Simulation summary

Br1 O1 Y1, freestanding sheet by r²SCAN → electron affinity χ 2.11 eV
Sb2Te3, sheet, +0.8% uniaxial strain along a shortest lattice vector by HSE06@PBE → electron affinity χ 4.21 eV
Bi2Se2Te, sheet by PBEsol+D3(BJ) → electron affinity χ 4.64 eV
BiPS3, sheet by LDA → electron affinity χ 5.60 eV